{"compound": "Ag₈ZnAl₂", "space_group": "C2/m", "method": "r2SCAN", "EFG V_zz (Zn) [×10²¹ V/m²]": -0.77, "EFG asymmetry parameter η at the Zn site": 0.60, "Zn quadrupolar coupling constant C_Q (absolute value) [MHz]": 2.27, "highest ν_NQR(Zn) [MHz]": 0.643, "EFG V_zz (Al) [×10²¹ V/m²]": -0.60, "EFG asymmetry parameter η at the Al site": 0.07}
{"compound": "BaRuInGa₂", "space_group": "P4/mmm", "method": "r2SCAN", "EFG V_zz (Ba) [×10²¹ V/m²]": -0.12, "EFG asymmetry parameter η at the Ba site": 0.00, "Ba quadrupolar coupling constant C_Q (absolute value) [MHz]": 0.704, "highest ν_NQR(Ba) [MHz]": 0.352, "EFG V_zz (Ru) [×10²¹ V/m²]": 0.41, "EFG asymmetry parameter η at the Ru site": 0.00}
{"compound": "Cs₂TiW₃O₁₂", "space_group": "R-3m", "method": "r2SCAN", "EFG V_zz (Cs) [×10²¹ V/m²]": 0.77, "EFG asymmetry parameter η at the Cs site": 0.00, "Cs quadrupolar coupling constant C_Q (absolute value) [MHz]": 0.064, "highest ν_NQR(Cs) [MHz]": 0.014, "EFG V_zz (Ti) [×10²¹ V/m²]": -1.47, "EFG asymmetry parameter η at the Ti site": 0.00}
{"compound": "NiCu", "space_group": "Pmma", "method": "r2SCAN", "EFG V_zz (Ni) [×10²¹ V/m²]": 0.86, "EFG asymmetry parameter η at the Ni site": 0.44, "Ni quadrupolar coupling constant C_Q (absolute value) [MHz]": 3.38, "highest ν_NQR(Ni) [MHz]": 1.74, "EFG V_zz (Cu) [×10²¹ V/m²]": 0.57, "EFG asymmetry parameter η at the Cu site": 0.01}
{"compound": "CaIr₂Ga₂", "space_group": "I4/mmm", "method": "r2SCAN", "EFG V_zz (Ca) [×10²¹ V/m²]": -3.42, "EFG asymmetry parameter η at the Ca site": 0.00, "Ca quadrupolar coupling constant C_Q (absolute value) [MHz]": 3.37, "highest ν_NQR(Ca) [MHz]": 0.723, "EFG V_zz (Ga) [×10²¹ V/m²]": 2.01, "EFG asymmetry parameter η at the Ga site": 0.00}
{"compound": "AgRhF₄", "space_group": "P2₁/c", "method": "r2SCAN", "EFG V_zz (Ag) [×10²¹ V/m²]": 10.5, "EFG asymmetry parameter η at the Ag site": 0.62, "EFG V_zz (Rh) [×10²¹ V/m²]": -8.03, "EFG asymmetry parameter η at the Rh site": 0.14}
{"compound": "KInS₂", "space_group": "R-3m", "method": "r2SCAN", "EFG V_zz (K) [×10²¹ V/m²]": -2.24, "EFG asymmetry parameter η at the K site": 0.00, "K quadrupolar coupling constant C_Q (absolute value) [MHz]": 3.27, "highest ν_NQR(K) [MHz]": 1.64, "EFG V_zz (In) [×10²¹ V/m²]": 1.94, "EFG asymmetry parameter η at the In site": 0.00}
{"compound": "CuTiF₆", "space_group": "P-1", "method": "r²SCAN+U", "EFG V_zz (Cu) [×10²¹ V/m²]": 30.9, "EFG asymmetry parameter η at the Cu site": 0.02, "Cu quadrupolar coupling constant C_Q (absolute value) [MHz]": 164, "highest ν_NQR(Cu) [MHz]": 82.1, "EFG V_zz (Ti) [×10²¹ V/m²]": 3.58, "EFG asymmetry parameter η at the Ti site": 0.10}